Calculated properties

According to r2SCAN, a (1 1 0) slab of G-phase Hf$_6$Ni$_{16}$Ge$_7$ (slab: large) has an adsorption energy of Cl by r2SCAN of -2.66 eV, an adsorption energy of OH by r2SCAN of -2.30 eV and an adsorption energy of Cl less that of OH by r2SCAN of -0.355 eV.
According to r2SCAN, a (0001) slab of NiZn$_5$ [P$\bar{6}$2m, no. 189] (slab: large) has an adsorption energy of Cl by r2SCAN of -1.11 eV, an adsorption energy of OH by r2SCAN of -0.43 eV and an adsorption energy of Cl less that of OH by r2SCAN of -0.673 eV.